Computed values

pristine α-quartz SiO₂(0001) reconstructed to close the surface with siloxane bridges, reaction AlMe3 → AlMe2* + Me* (dissociative adsorption), simulation cell of area 1.44 nm² by HSE06-D3(BJ)//r²SCAN+rVV10 with a ωB97M-V cluster correction (remark: not checked against measurements; another bond may react more easily; may be largely strain) => reaction energy ΔE (separated reactants → product) 1.46 eV
silicon-rich a-SiN:H ([H] = 13 at.%, cell composition Si₅₂N₅₆H₁₆), reaction Si-N + HBr → Si-Br + H-N of one molecule with one Si-N bond, lowest value found among bonds of this type by r²SCAN on r²SCAN+rVV10 geometries (remark: the same calculation in r2SCAN+rVV10 missed its lab check on reaction energies; the glass is a bond-switching model; the attacked bond doesn't fully break) => reaction energy ΔE referenced to the isolated molecule and the bare glass, negative if favorable -0.32 eV
bond-breaking step that turns adsorbed CH₂CN into adsorbed CHCN plus hydrogen adatom on Co/Si-terminated CoSi₂(110) by RPBE//rev-vdW-DF2 (remark: not checked against measurements) => ΔE_rxn (species adsorbed separately) 0.29 eV
Al(CH₃)₂BrCl* dissociation to Al(CH₃)₂Cl* + Br* on the (110) face of Al-terminated D0₂₃ (ZrAl3-type) ZrAl₃ by RPBE//rev-vdW-DF2 (remark: this method puts whole depositions too far uphill) => ΔE_rxn (species adsorbed separately) -0.25 eV
reaction HCl* → Cl* + H* on Si-terminated IrSi(011) (axes b < a < c) precovered with 5.1 OH per nm², A = 1.57 nm² by RPBE//rev-vdW-DF2 (remark: not checked against measurements) => ΔE_rxn (species adsorbed separately) -0.34 eV
dissociation of adsorbed CH₃CH(CH₂)NCHCHNCH(CH₃)CH₃ into CH₃CH(CH₃)NCHCHNC(CH₂)CH₃* and H* on Al-terminated NiAl(100) by optB88-vdW//rev-vdW-DF2 (remark: not checked against measurements) => ΔE_rxn (species adsorbed separately) -0.05 eV
SrTiO₃ (amorphous), reaction Sr-O + HF → Sr-F + H-O of one molecule with one Sr-O bond, one representative site: d(Sr–O) = 2.65 Å, attacked Sr neighbors 7 O, leaving O neighbors 1 Ti + 3 Sr, ∠Sr–O–X = 101°, 116°, 125° from this bond by r²SCAN+rVV10 (remark: this method missed its lab check on reaction energies; a learned potential made the glass; other bonds change too; the search is unsure in glasses with a metal; the molecule falls apart with no barrier) => reaction energy ΔE referenced to the isolated molecule and the bare glass, negative if favorable -1.07 eV
loss of one H atom from adsorbed Ir(CH₂CHCH₂)₂ to the Ir(100) surface, leaving Ir(CH₂CHCH₂)(CH₂CHCH)* and H* by RPBE//rev-vdW-DF2 (remark: this method puts whole depositions too far uphill) => ΔE_rxn (species adsorbed separately) -0.52 eV
loss of one H atom from adsorbed CH₂CHCC to the Rh(100) surface, leaving CHCHCC* and H* by RPBE//rev-vdW-DF2 (remark: not checked against measurements) => ΔE_rxn (species adsorbed separately) 0.03 eV
Si(100)-(2×1), with one F on each dimer atom, etch step (*O)2(*SiF)SiF + F(g) → (*O)2SiF2 + *SiF• (F• breaking the Si-Si dimer bond; O inserted in two of its back bonds), 1.18 nm² cell by ωB97M-V//r²SCAN+rVV10 with a CCSD(T) cluster correction (remark: not checked against measurements) => reaction energy relative to the separated reactants -4.35 eV
hydroxylated bixbyite In₂O₃(111) with 3.4 bridging OH/nm², reaction O-H* + O-InMe(dmp)* → (O)2In(dmp)* + CH4 (later ligand exchange; following O-H* + InMe2(dmp) → O-InMe(dmp)* + CH4; the grafted In is bonded to one O and one OH of the surface; dmp = 3-dimethylaminopropyl), surface supercell of 1.78 nm² by rev-vdW-DF2//r²SCAN+rVV10 (remark: not checked against measurements) => best-site reaction energy, products separated 0.21 eV
the reaction cyclo[CH(SiI3)CHCHCHCH]* → (Cp)* + SiI3* on Si-terminated HfSi(210) (axes b < c < a) by RPBE//rev-vdW-DF2 (remark: not checked against measurements; an adsorbate has partly split) => ΔE_rxn (species adsorbed separately) -1.48 eV
NH₃* + Cl* → NH₂* + HCl* over Ru(0001) at an Cl precoverage of 5.9 per nm², A = 1.02 nm² by RPBE//rev-vdW-DF2 (remark: not checked against measurements) => ΔE_rxn (species adsorbed separately) 1.51 eV
cyclo[C(CH₃)(SiCl)CHCHCHCH](ads) → MeCp(ads) + SiCl(ads) on ZrSi₂(021) with Si termination (c < a < b setting) by RPBE//rev-vdW-DF2 (remark: not checked against measurements) => ΔE_rxn (species adsorbed separately) -0.99 eV
dissociation of adsorbed CH₃CH(CH₃)N into CH₃C(CH₃)N* and H* on Al-terminated Ni₂Al₃(101̄1) by r²SCAN+rVV10//rev-vdW-DF2 (remark: not checked against measurements) => ΔE_rxn (species adsorbed separately) 0.10 eV
the reaction SiCl2I* → SiClI* + Cl* on Mo/Si-terminated tetragonal MoSi2(110) by optB88-vdW//rev-vdW-DF2 (remark: not checked against measurements) => ΔE_rxn (species adsorbed separately) -0.26 eV
HCOOH(ads) → COOH(ads) + H(ads) on Mo(110) at a (CH₃)₃CN precoverage of 1.7 nm⁻², A = 1.75 nm² by optB88-vdW//rev-vdW-DF2 (remark: not checked against measurements) => ΔE_rxn (species adsorbed separately) -0.46 eV
sp²-bonded a-BN, reaction B-N + HBr → B-Br + H-N of one molecule with one B-N bond, attack on the B of one BN3 unit, at a 1.48 Å bond selected for a low-lying product, leaving N shared by 3 B at 102° and 143° to that bond by rev-vdW-DF2 on r²SCAN+rVV10 geometries (remark: the same calculation in r2SCAN+rVV10 missed its lab check on reaction energies; the glass is a bond-switching model; other bonds change too; the molecule splits at another bond first) => reaction energy ΔE referenced to the isolated molecule and the bare glass, negative if favorable -2.00 eV
bare Si₀.₅Ge₀.₅(100) with buckled dimers (p(2×2)), etch step (*Ge)(*GeCl)(*Si)SiCl → the surface without it + SiCl2(g) (SiCl2 leaving, with its neighbour's Cl; once the site has reacted with 1 Cl2), in-plane cell area of 1.22 nm² by RPBE//r²SCAN+rVV10 (remark: r2SCAN+rVV10 missed its lab check on desorption; for the first to leave a perfect terrace; one random arrangement of the alloy) => ΔE_rxn (to separated products) 2.99 eV
reaction Ta((CH3)3CN)(HN(CH3)2)(N(CH3)2)(NH2)* → Ta((CH3)3CN)(N(CH3)2)(NH2)* + HN(CH3)2* on N-terminated ε-TaN(10-11) by r²SCAN+rVV10//rev-vdW-DF2 (remark: this method puts whole depositions too far uphill) => ΔE_rxn (species adsorbed separately) -1.28 eV
Ge(110), with one F on each top Ge atom, etch step (*Ge)GeF3 + Br2(g) → *GeBr + GeBrF3(g) (Br2 breaking the last Ge-Ge back bond; once the site has reacted with 2 F2), 1.36 nm² cell by RPBE//r²SCAN+rVV10 (remark: not checked against measurements) => reaction energy from the separated reactants to the separated products -2.71 eV
β-PbF2(111), ligand transfer F* + SiHCl(CH3)2 → Cl* + SiHF(CH3)2, which hands Cl to a top Pb atom (originally bonded to 7 F), 1.35 nm² cell by r²SCAN+rVV10 (remark: not checked against measurements; may include a rearrangement of the surface; other bonds change too) => reaction energy from the most strongly bound state found to the separated products 0.59 eV
α-AlF3(01-12) with one added AlF3 unit, ligand transfer F* + TiCl4 → Cl* + TiFCl3, which hands Cl to the added Al atom (originally bonded to 5 F; already with 2 Cl in place of as many F), 1.92 nm² cell by ωB97M-V//r²SCAN+rVV10 (remark: not checked against measurements; a state may be metastable) => ΔE (separated reactants → separated products, most stable surface structure found) 0.16 eV
As₂Se₃ (amorphous), reaction Se-Se + HCl → Se-Cl + H-Se of one molecule with one Se-Se bond, at a representative 2.35 Å bond whose attacked Se binds 1 Se and 1 As and whose leaving Se binds 1 Se and 1 As at 103° to the bond by r²SCAN+rVV10 (remark: this method missed its lab check on reaction energies; a learned potential made the glass) => reaction energy ΔE referenced to the isolated molecule and the bare glass, negative if favorable 1.05 eV